| Formula | Space group | System | Functional | Remark | Result |
|---|---|---|---|---|---|
| bixbyite In2O3 | Ia-3 | Co on In's site, charge 0, spin 2, on the In site with 6 O at a mean 2.18 Å, about S6 symmetry, nucleus: Co with 6 O at 2.06 to 2.08 Å, part of the defect and with the most spin | hybrid DFT (HSE06) | transition-metal guests' couplings missed their lab check; the orbital term is left out, and may be large | isotropic HFC a_iso for cobalt-59 -174 MHz; ⁵⁹Co anisotropic HFCC T (A∥ = a_iso + 2T) -45.5 MHz |
| interstitial Si in amorphous TiSi | - | relaxed from the largest voids, site-averaged | RPBE on r2SCAN geometries | the same calculation in r2SCAN missed its lab check; a learned potential made the glass; single hops understate the barrier to diffusion | single-hop diffusion barrier, easiest hop 0.88 eV; solution energy at the saddle point of the lowest-barrier hop, relative to bulk Si 1.21 eV |
| O interstitial defect in amorphous InGaZnO4, cooling rate = 3 K/ps | - | at a site where it rests at charge 0 as a peroxide ion, with O bonded to Ga at 1.98 Å, In at 2.39 Å, In at 2.48 Å, and O bonded to Zn at 2.09 Å, Zn at 2.12 Å, Ga at 2.13 Å | DFT (r2SCAN) | a learned potential made the glass; not checked against measurements, and a related check on crystals missed; a single hole may be bound too weakly; one site in one model; includes a lasting rearrangement of the glass | defect correlation energy U_eff -0.56 eV |
| bare Ru(0001) | - | N atom (in C6H14NSi; bonded to 2 C and Si) of reacted SiH3(NiPr2) (split into C6H14NSi (on Ru) and 3 × H (on Ru)), coverage 0.99 per nm² | r2SCAN+rVV10 | other products may be lower | minimum bond distance r_min(N–C) 1.47 Å; N-C bond length (max) 1.48 Å; nitrogen–silicon bond length 1.69 Å; height h above the top non-H atom of the adsorbate-free slab 3.4 Å |
| freestanding (001)-oriented brookite (Pbca) TiO2 film 6 cation layers thick | - | hkl in the 9.2 × 5.4 × 5.1 Å cell setting, 1 NH3/50 Å² adsorbed on each face | one-shot HSE06 on r2SCAN+rVV10 orbitals and geometries | not checked against measurements; sensitive to the arrangement of H | IP − IP_bare (each from the bulk valence band edge and averaged over both faces) -1.07 eV |
| Cu monomer on a monolayer of Ru strained pseudomorphically to Ta(110) | - | - | transition-state theory on PBEsol | not checked against measurements; the clean slab's structure differs between functionals; the added element's arrangement is assumed; the prefactor is assumed, and may be tenfold off | hopping rate per path in the easiest direction at 25 °C 120 s⁻¹; hopping rate per path in the easiest direction at 100 °C 22000 s⁻¹; hopping rate per path in the easiest direction at 250 °C 8.7e+06 s⁻¹; hopping rate per path in the easiest direction at 400 °C 2.6e+08 s⁻¹ |
| reaction Ni(cyclo[CCHCHCHCH])(NO)* → Ni(NO)* + cyclo[CCHCHCHCH]* on Ni-terminated δ-Ni2Si(100) (axes b < a < c) | - | - | rev-vdW-DF2 | - | dTS(Ni-C), breaking bond 2.66 Å; ν_imag of the transition state (magnitude, slab frozen) 111 1/cm; net charge on the adsorbate at the saddle point (Bader partitioning) -0.84 e; zero-point energy correction to the forward activation energy -0.03 eV |
| clean Cu(100) surface after uptake of 7.9 N atoms/nm² | - | removal of one surface atom as Cu(g), periodic surface cell, 1.01 nm² in area | rev-vdW-DF2//r2SCAN+rVV10 | not checked against measurements; an upper bound | removal energy at the easiest site found, with any ligands taken from the surface 3.98 eV |
| amorphous SiO2 with 4.1×10¹⁴ OH/cm² | - | reaction O-H* + HfCpCl3 → O-HfCl3* + CpH (HfCpCl3 = trichloro(cyclopentadienyl)hafnium), supercell area 1.45 nm², p_gas = 10 Pa | transition-state theory on optB88-vdW//r2SCAN+rVV10 | r2SCAN+rVV10 missed its lab check on sticking probabilities; includes a surface proton's move; one patch of a glass that a learned potential made; the adsorbed and transition states count from slightly different forms of the surface; the reference surface relaxed to a lower form; the slab has a lower form; with estimated vibrations | log10 of the net rate per site in s⁻¹ at 150 °C, ignoring competing reactions -1.6; log10 of the net rate per site in s⁻¹ at 250 °C, ignoring competing reactions -1.8; log10 of the net rate per site in s⁻¹ at 350 °C, ignoring competing reactions -1.9; log10 of the net rate per site in s⁻¹ at 450 °C, ignoring competing reactions -1.9 |
| Mg and Mo co-doped wurtzite GaN (12.5% and 4.17% of cation sites, respectively) | - | no applied stress, one SQS realization with cell contents Ga40Mg6Mo2N48 | DFT (PBEsol) | not checked against measurements | ε11^S (static, ⊥ c) 11.48; low-frequency dielectric constant for E ∥ c, clamped cell 13.51 |
| loss of one H atom from adsorbed CH2C(O)CHCHCHC to the Rh(211) surface, leaving CH2C(O)CCHCHC* and H* | - | - | optB88-vdW//rev-vdW-DF2 | not checked against measurements | ΔrE for separately adsorbed species -0.20 eV |
| HCHO/Mo(111) | - | - | rev-vdW-DF2 | - | nearest-neighbour C_ads–Mo_surf distance 2.31 Å; nearest-neighbour O_ads–Mo_surf distance 2.10 Å; longest C–H bond in the adsorbed species 1.11 Å; C–O bond distance in the adsorbate 1.44 Å |
| AlSb | F-43m | Sn on Al's site at the intrinsic stacking fault on (111), charge +1 | r2SCAN (VASP) | - | Bader charge on Sn at the site closest to the fault plane 0.4 e; d_min(Sn–Sb) at the site closest to the fault plane 2.823 Å; off-site shift Δr(Sn) at the site closest to the fault 0.01 Å; QTAIM charge of Sn at a site remote from the fault 0.4 e; shortest Sn–Sb bond length far from the fault 2.821 Å; distance of the Sn atom from its ideal site in the bulk-like region far from the fault 0.00 Å |
| gas-phase reaction Ta(NH2)5 → Ta(NH2)4 + NH2 | - | - | a collision-limit estimate on r2SCAN-D4//PBE0-D3(BJ) | not checked against measurements | log10 of the upper-bound first-order rate constant (s⁻¹) in the high-pressure limit at 200 °C -19.3; log10 of the upper-bound first-order rate constant (s⁻¹) in the high-pressure limit at 300 °C -12.8; log10 of the upper-bound first-order rate constant (s⁻¹) in the high-pressure limit at 400 °C -8.2 |
| electron-impact cracking of WCl2 gas to WCl⁺ + Cl + 2e⁻ | - | - | B2GP-PLYP-D3(BJ)//ωB97X-D3(BJ) | not checked against measurements; a ground state's spin is unsure | thermodynamic energy threshold E_thr at 0 K 12.43 eV |
| the reaction SiH2F* → SiH2* + F* on Si-terminated hexagonal MoSi2(10-11) | - | - | harmonic transition-state theory on rev-vdW-DF2 | this method missed its lab check on barriers; the surface itself rearranges; a pose with a barely broken bond is lower; further bonds break past the saddle | log10 of the rate constant of the forward reaction in s⁻¹ at 200 °C 11.9; log10 of the rate constant of the forward reaction in s⁻¹ at 300 °C 12.0; log10 of the rate constant of the forward reaction in s⁻¹ at 400 °C 12.1 |